Task: estimate the r²SCAN+rVV10 result for one Kr atom in normal-density amorphous SiO2 generated by bond switching (at one cell's bottleneck, in a ring of 8 Si and 8 O atoms, centred 2.04 Å from the nearest atom of the undisturbed glass, closest contact Kr to O 2.70 Å) (remark: this method missed its lab check on average over such films; the glass is a bond-switching model).
Answer: E_TS − E_gas for permeation (TS: highest point of the easiest path through the glass, gas: free-gas reference state) 1.67 eV, migration energy E_m (deepest site to the peak of the lowest-barrier path across the glass) 1.96 eV and zero-point energy correction to the permeation barrier 0.02 eV